DFT results

optB88-vdW run on HfTaSe4 (space group P-3m1) finished: density of states within about 0.4 eV of the Fermi energy = 0.352 states/eV per atom